Simulation summary

formula & system & method & remark & result \\
\hline
reaction Mo((CH3)3CN)(N(CH3)2)2* → Mo((CH3)3CN)(N(CH3)2)* + N(CH3)2* on Mo(321) & - & rev-vdW-DF2 & this method missed its lab check & forward barrier E$_{a}$,fwd, referenced to the adsorbed reactant 0.27 eV \\
reaction CN* → C* + N* on Si-terminated NiSi$_{2}$(111) & - & r2SCAN+rVV10//rev-vdW-DF2 & the same calculation in rev-vdW-DF2 missed its lab check; the surface itself rearranges; a much lower path may exist & forward barrier E$_{a}$,fwd, referenced to the adsorbed reactant 3.20 eV \\
*Si$_{2}$H$_{6}$ → *SiH$_{3}$SiH$_{2}$ + *H over W(110) & - & optB88-vdW//rev-vdW-DF2 & the same calculation in rev-vdW-DF2 missed its lab check; an adsorbate has partly split; it probably has a faster way to split; further bonds break past the saddle & forward barrier E$_{a}$,fwd, referenced to the adsorbed reactant 0.03 eV \\
H transfer from adsorbed SiHF$_{3}$ to the Mo/Si-terminated tetragonal MoSi$_{2}$(110) surface to give SiF$_{3}$* and H* & - & optB88-vdW//rev-vdW-DF2 & the same calculation in rev-vdW-DF2 missed its lab check; it probably has a faster way to split; DFT didn't follow the whole path; an earlier saddle may be higher & forward barrier E$_{a}$,fwd, referenced to the adsorbed reactant 0.92 eV; saddle-point energy with respect to the gaseous reactant -0.14 eV \\
the reaction Hf(N(CH3)2)2(NH)* → Hf(HN(CH3)2)(N(CH3)2)N* on Hf/N-terminated HfN(100) & - & RPBE//rev-vdW-DF2 & the program warned about an electronic state & forward barrier E$_{a}$,fwd, referenced to the adsorbed reactant 1.35 eV \\
the reaction Al(CH3)2I* → Al(CH3)2* + I* on Al-terminated Al3Ta(110) & - & RPBE//rev-vdW-DF2 & - & forward barrier E$_{a}$,fwd, referenced to the adsorbed reactant 0.27 eV; saddle-point energy with respect to the gaseous reactant -0.40 eV \\
the reaction Cu(CH3C(O)CHC(CH2)O)(P(CH3)3)* → Cu(P(CH3)3)* + CH3C(O)CHC(CH2)O* on Cu(111) & - & optB88-vdW//rev-vdW-DF2 & the same calculation in rev-vdW-DF2 missed its lab check; the top lies below the separated reactants or products & forward barrier E$_{a}$,fwd, referenced to the adsorbed reactant 0.40 eV \\
the reaction Ru(PhEt)(chd)* → Ru(cyclo[C(CHCH3)CHCHCHCHCH])(chd)* + H* on Ru(0001) precovered with 7.5 NH per nm² & 1.59 nm² cell, PhEt: ethylbenzene, chd: 1,3-cyclohexadiene & optB88-vdW//rev-vdW-DF2 & the same calculation in rev-vdW-DF2 missed its lab check on clean surfaces' barriers & forward barrier E$_{a}$,fwd, referenced to the adsorbed reactant 0.92 eV \\
the reaction Ti(NH)I* → TiI* + NH* on N/Ti-terminated TiN(100) & - & optB88-vdW//rev-vdW-DF2 & the same calculation in rev-vdW-DF2 missed its lab check & forward barrier E$_{a}$,fwd, referenced to the adsorbed reactant 2.51 eV \\
the reaction Ir(CH2CHCH2)(CO)3* → Ir(CH2CHCH)(CO)3* + H* on Al/Ir-terminated IrAl(110) & - & optB88-vdW//rev-vdW-DF2 & the same calculation in rev-vdW-DF2 missed its lab check & forward barrier E$_{a}$,fwd, referenced to the adsorbed reactant 0.99 eV; saddle-point energy with respect to the gaseous reactant -2.51 eV \\
*CH$_{2}$CCHCH → *CH$_{2}$CCHC + *H over Ir(111) & - & rev-vdW-DF2 & this method missed its lab check & forward barrier E$_{a}$,fwd, referenced to the adsorbed reactant 0.48 eV \\
SiHCl$_{2}$* → SiHCl* + Cl* on the Si-terminated tetragonal WSi$_{2}$(112) surface & - & optB88-vdW//rev-vdW-DF2 & the same calculation in rev-vdW-DF2 missed its lab check; the surface itself rearranges & forward barrier E$_{a}$,fwd, referenced to the adsorbed reactant 0.60 eV \\
Pt(CH$_{3}$)$_{2}$* -> Pt(CH$_{2}$)(CH$_{3}$)* + H* on PtSi(011) with Si termination, in the b < a < c setting & - & r2SCAN+rVV10//rev-vdW-DF2 & the same calculation in rev-vdW-DF2 missed its lab check; a pose with a barely broken bond is lower & forward barrier E$_{a}$,fwd, referenced to the adsorbed reactant 1.63 eV \\
AlH(hfac)(a) → AlH(a) + hfac(a) on the rhodium (111) surface & hfac: hexafluoroacetylacetonate & RPBE//rev-vdW-DF2 & only an estimate, as no saddle converged & forward barrier E$_{a}$,fwd, referenced to the adsorbed reactant 1.82 eV \\
reaction Co(CH2CHCH2)* → Co* + CH2CHCH2* on Co/Si-terminated CoSi(100) precovered with 15.4 Si per nm² & 1.17 nm² surface supercell & RPBE//rev-vdW-DF2 & the surface itself rearranges; the layer rearranges into a higher form than its reference, and a lower one may exist & forward barrier E$_{a}$,fwd, referenced to the adsorbed reactant 0.85 eV; reverse activation barrier from the separately adsorbed products 1.61 eV; transition-state destabilization relative to the clean surface, both energies referenced to the gas (positive = less stable) -1.20 eV \\
elementary step TiCl$_{4}$* → TiCl$_{3}$* + Cl* on the Al-terminated (110) surface of γ-TiAl & - & r2SCAN+rVV10//rev-vdW-DF2 & the same calculation in rev-vdW-DF2 missed its lab check; the slab's lower magnetic state isn't used & forward barrier E$_{a}$,fwd, referenced to the adsorbed reactant 0.66 eV; saddle-point energy with respect to the gaseous reactant -1.97 eV \\
reaction CO2* → CO* + O* on Al/Ni-terminated NiAl(110) precovered with 4.3 CO per nm² & 0.94 nm² surface supercell & RPBE//rev-vdW-DF2 & the saddle is mainly another motion than the bond's breaking; the reactant is unbound in this method, so this means little & forward barrier E$_{a}$,fwd, referenced to the adsorbed reactant 0.39 eV \\
reaction Ni(iPr-dad)2* → Ni(CH3CH(CH2)NCHCHNCH(CH3)CH3)(iPr-dad)* + H* on Ni-terminated δ-Ni2Si(100) (axes b < a < c) & iPr-dad: 1,4-diisopropyl-1,4-diazabutadiene & r2SCAN+rVV10//rev-vdW-DF2 & the same calculation in rev-vdW-DF2 missed its lab check; may include the slab's own magnetism; the barrier may be too low, as DFT didn't follow the whole path & forward barrier E$_{a}$,fwd, referenced to the adsorbed reactant 1.05 eV \\
*CHCHCHCHCHO → *CCHCHCHCHO + *H over Ni(111) & - & RPBE//rev-vdW-DF2 & - & forward barrier E$_{a}$,fwd, referenced to the adsorbed reactant 0.63 eV \\
bond-breaking step that turns adsorbed CH$_{3}$NHC into adsorbed CH$_{3}$NC plus hydrogen adatom on Al/Co-terminated CoAl(110) & - & rev-vdW-DF2 & this method missed its lab check & forward barrier E$_{a}$,fwd, referenced to the adsorbed reactant 1.36 eV \\
the reaction cyclo[C(CH2CH3)CH2CH2CH2CH]* → cyclo[C(CH2CH3)CH2CH2CHCH]* + H* on Co(0001) & - & optB88-vdW//rev-vdW-DF2 & the same calculation in rev-vdW-DF2 missed its lab check & forward barrier E$_{a}$,fwd, referenced to the adsorbed reactant 0.44 eV; saddle-point energy with respect to the gaseous reactant -0.63 eV \\
SiCl$_{3}$OCH(CH$_{3}$)$_{2}$* → SiCl$_{2}$OCH(CH$_{3}$)$_{2}$* + Cl* on the Si-terminated C54-TiSi$_{2}$(111) surface & - & RPBE//rev-vdW-DF2 & the reactant is unbound in this method, so this means little & forward barrier E$_{a}$,fwd, referenced to the adsorbed reactant 0.97 eV \\
bond-breaking step that turns adsorbed CH$_{3}$Cl into adsorbed CH$_{3}$ plus chlorine adatom on Ni/Si-terminated NiSi(111) & - & r2SCAN+rVV10//rev-vdW-DF2 & the same calculation in rev-vdW-DF2 missed its lab check & forward barrier E$_{a}$,fwd, referenced to the adsorbed reactant 0.36 eV; saddle-point energy with respect to the gaseous reactant -0.09 eV \\
Mo(NH$_{2}$)F$_{4}$(ad) → Mo(NH$_{2}$)F$_{3}$(ad) + F(ad) on β-Mo$_{2}$N(001) (Mo/N-terminated) & - & RPBE//rev-vdW-DF2 & - & forward barrier E$_{a}$,fwd, referenced to the adsorbed reactant 0.78 eV \\
Ir(CO)$_{2}$* → Ir(CO)* + CO* on Si-terminated IrSi(011) (b < a < c) & - & r2SCAN+rVV10//rev-vdW-DF2 & the same calculation in rev-vdW-DF2 missed its lab check; the barrier may be too low, as DFT didn't follow the whole path & forward barrier E$_{a}$,fwd, referenced to the adsorbed reactant 1.43 eV \\
CH$_{3}$* + SiH$_{2}$* formation from SiH$_{2}$CH$_{3}$* on the (210) plane of HfSi with a terminating Si layer (unit cell edges b < c < a) & - & rev-vdW-DF2 & this method missed its lab check; the barrier may be far too high, as the path may not begin at the reactant's lowest pose & forward barrier E$_{a}$,fwd, referenced to the adsorbed reactant 1.22 eV \\
the reaction CH3CH2CHC* → CH3CHCHC* + H* on Al/Rh-terminated RhAl(110) & - & optB88-vdW//rev-vdW-DF2 & the same calculation in rev-vdW-DF2 missed its lab check & forward barrier E$_{a}$,fwd, referenced to the adsorbed reactant 0.91 eV \\
reaction cyclo[C(CH2CH3)CH2CH2CHCH]* → EtCpH* + H* on Al-terminated RuAl(100) & EtCpH: 1-ethylcyclopentadiene & rev-vdW-DF2 & this method missed its lab check & forward barrier E$_{a}$,fwd, referenced to the adsorbed reactant 1.21 eV \\
Nb(CH$_{3}$)$_{2}$Cl$_{2}$* → Nb(CH$_{3}$)Cl$_{2}$* + CH$_{3}$* on Si-terminated NbSi$_{2}$(10$\bar{1}$2) & - & rev-vdW-DF2 & this method missed its lab check; the surface itself rearranges; only an estimate, as no saddle converged & forward barrier E$_{a}$,fwd, referenced to the adsorbed reactant 0.02 eV \\
reaction vtms* → Si(CH3)2(CHCH2)* + CH3* on Al-terminated θ-CuAl2(001) & vtms: vinyltrimethylsilane, SiC5H12 & rev-vdW-DF2 & this method missed its lab check & forward barrier E$_{a}$,fwd, referenced to the adsorbed reactant 1.68 eV; saddle-point energy with respect to the gaseous reactant 0.20 eV \\
surface reaction Al(N(CH$_{3}$)$_{2}$)Cl$_{2}$(ads) → Al(N(CH$_{3}$)$_{2}$)Cl(ads) + Cl(ads) on Al$_{3}$Sc(111) with Al/Sc termination & - & RPBE//rev-vdW-DF2 & - & forward barrier E$_{a}$,fwd, referenced to the adsorbed reactant 0.31 eV; saddle-point energy with respect to the gaseous reactant -0.51 eV \\
the reaction cyclo[CH(SiI)CHCHCHCH]* → cyclo[CH(Si)CHCHCHCH]* + I* on Sc/Si-terminated ScSi(010) (axes c < a < b) & - & RPBE//rev-vdW-DF2 & the path may rise further; a lower path, on which other bonds change too, may exist; the barrier may be far too high, as the path may not begin at the reactant's lowest pose; only an estimate, as no saddle converged & forward barrier E$_{a}$,fwd, referenced to the adsorbed reactant 1.43 eV \\